Task: estimate the r²SCAN result for rhombohedral ScGaS2 (space group R-3m).
Answer: calculated Kane parameter Ep for the transition across the lowest direct bandgap 0.01 eV

Task: estimate the time-dependent LDA result for TcOsB2 (space group P-6m2).
Answer: energy of the dominant peak in the electron energy-loss spectrum from time-dependent DFT 28.2 eV

Task: estimate the r²SCAN result for monoclinic LiSc2O3 (space group C2/m).
Answer: optical transmission window width above the lowest-energy plasmon 2.93 eV, hyperbolic bandwidth 0.00 eV, C* 68, L* 64, a* 9 and b* value 67

Q: What does r²SCAN give for LiSrCu2P2 (space group P-3m1)?
A: The cell volume per atom is 16.4 A^3/atom.

Q: What does r²SCAN give for Cs2Nb3TcO12 (space group P21)?
A: The cell volume per atom is 15.9 A^3/atom.

Q: What does optB86b-vdW give for monoclinic Ge2Sb2Se3S2 (space group Cm)?
A: The cell volume per atom is 24.0 A^3/atom.

Task: estimate the r2SCAN+rVV10 result for orthorhombic BaIn4Te (space group Cmcm).
Answer: formation energy from the elements -0.66 eV/atom

Task: estimate the r²SCAN result for orthorhombic Na4Mg4Bi3Sb (space group Pmc21).
Answer: cell volume per atom 27.5 A^3/atom

Task: estimate the Boltzmann equation in PET-MAD, on a structure that the potential relaxed and DFT didn't result for Ca2LaSbO6 (space group P21) (temperature: 300).
Answer: Tr(κL)/3 at 300 K (BTE, ML interatomic potential) 2.40 W/(m·K), orientation-averaged phonon thermal conductivity at 300 K excluding phonon-isotope scattering (BTE with MLIP force constants) 2.40 W/(m·K), mean relative phonon linewidth at 300 K (BTE, machine-learning potential) 3.0 %, ratio of coherences' conductivity κC to total lattice thermal conductivity at 300 K (Boltzmann equation, machine-learned force field) 19 %, relative contribution of four-phonon processes to the scattering of heat-carrying modes at 300 K, from the Boltzmann transport equation with a machine-learned potential 9 % and κ-weighted median phonon MFP (MLIP, BTE, 300 K) 26.6 nm

Q: What does r²SCAN give for Th7Ru3 (space group P63mc)?
A: The solar absorptance αs (flat surface) is 31 %, the −ε1/ε2 at 633 nm is 0.42, the reflectance at 633 nm is 67 %, the luminous transmittance in daylight (10 nm film) is 17 %, the reflectance difference between polarizations at 633 nm is 7 points and the median-to-maximum ratio of the plasma frequencies along the three principal axes is 1.

Task: estimate the r2SCAN+rVV10 result for delafossite CuAlO2 (space group R-3m).
Answer: formation energy from the elements -2.33 eV/atom

Task: estimate the r²SCAN result for Li4PdH2F2 (space group I4/mmm).
Answer: formation energy from the elements -1.64 eV/atom